Calculated properties

Compound; Space group; Case; Functional; Remark; Surface formation energy [J m⁻²]
YGe3; Cmcm; (100) surface, 8.0 Å film; PET-OMat-S (machine-learned potential); -; 1.0
TaW4Mo; P21/m; (010) surface, 8.9 Å film; LDA; doubtful: it includes the strain energy of another functional's geometry; 3.5
monoclinic In2GaAlS6(010); C2/c; 7.8 Å thin film; PET-OMAD-S (machine-learned potential); -; 0.3
monoclinic InAl3Sb4(010); Cm; 8.9 Å thin film; LDA; doubtful: it includes the strain energy of another functional's geometry; 0.7
tetragonal ScAgTe2(001); P-42_1m; 18.2 Å thin film; r2SCAN; -; 0.3
tetragonal Sc5Pt4Ga(110); P4/mmm; 7.0 Å thin film; r2SCAN; -; 1.3
trigonal BaGeOsO6(11-20); P312; 5.2 Å thin film; vdW-DF3-opt1; doubtful: it includes the strain energy of another functional's geometry; 0.5
orthorhombic Ti5Nb(010); Amm2; 4.9 Å thin film; r²SCAN+D3(BJ)-ATM; doubtful: it includes the strain energy of another functional's geometry; 2.1
tetragonal Sc5Bi4Te(100); I4/m; 9.3 Å thin film; PET-MAD-S 1.6 (machine-learned potential); -; 0.7
tetragonal RhPd3(100); I4/mmm; 7.7 Å thin film; r2SCAN; doubtful: it includes the strain energy of another functional's geometry; 1.9
tetragonal CoNi2Zn(100); I4/mmm; 7.1 Å thin film; HSE12; doubtful: it includes the strain energy of another functional's geometry; 1.1
tetragonal BaRuP(101); P4/nmm; 14.9 Å thin film; optB88-vdW; doubtful: it includes the strain energy of another functional's geometry; 1.0
rhombohedral Au6Zn8Ga(0001); R-3; 10.7 Å thin film; HSE06; doubtful: it includes the strain energy of another functional's geometry; 1.0
tetragonal protactinium tetrachloride (PaCl4); I4_1/amd; (001) facet, 11.2 Å thin film; r2SCAN; doubtful: it includes the strain energy of another functional's geometry; 0.2
tetragonal CsTl2NbTe4(100); I-42m; 16.4 Å thin film; r2SCAN; -; 0.2
tetragonal Pt4Pd5Ge4(101); I4/m; 7.4 Å thin film; HSE06; doubtful: it includes the strain energy of another functional's geometry; 1.2
monoclinic Ag3Sn4(001); C2/m; 11.1 Å thin film; r2SCAN; -; 0.6
tetragonal NbAu4(001); I4/mmm; 10.2 Å thin film; r2SCAN; -; 0.9
Ba2MgAs2; Cmc21; (100) surface, 6.8 Å film; SCAN+rVV10; doubtful: it includes the strain energy of another functional's geometry; 0.9
orthorhombic BaSn2O3(100); Imma; 9.2 Å thin film; WC; doubtful: it includes the strain energy of another functional's geometry; 0.8
tetragonal Ta2Ir2AlSb(110); I-42d; 4.3 Å thin film; r²SCAN+D3(BJ)-ATM; -; 2.4
HfAgGe2; P4/nmm; (100) surface, 5.8 Å film; HSE06; doubtful: it includes the strain energy of another functional's geometry; 1.6
GaAl3P3As; P3m1; (11-20) surface, 9.7 Å film; r²SCAN+D4; doubtful: it includes the strain energy of another functional's geometry; 1.0
Na6AsBi; P-6m2; (11-20) surface, 7.9 Å film; optPBE-vdW; doubtful: it includes the strain energy of another functional's geometry; 0.4
tetragonal Mg2Ir2Si(100); P4/mbm; 6.1 Å thin film; PBEsol; -; 2.0
MnRhNiGa; F-43m; (110) surface, 4.2 Å film; HSE03; doubtful: it includes the strain energy of another functional's geometry; 1.6
monoclinic Cd2HgSeTe2(010); Cm; 4.5 Å thin film; N12-SX; doubtful: it includes the strain energy of another functional's geometry; 0.1
TiMoN2; P-3m1; (10-10) surface, 7.4 Å film; r2SCAN; -; 2.2
CuIn5; I4/mcm; (100) surface, 3.5 Å film; WC; doubtful: it includes the strain energy of another functional's geometry; 0.7
Sc3Rh2PdGa3; P-62m; (10-10) surface, 18.6 Å film; optB88-vdW; doubtful: it includes the strain energy of another functional's geometry; 1.7
rhombohedral YAgAl4Ge2(11-20); R-3m; 10.5 Å thin film; HSE06; doubtful: it includes the strain energy of another functional's geometry; 1.0
orthorhombic SrCaInN(001); Cmcm; 4.9 Å thin film; r2SCAN; -; 0.6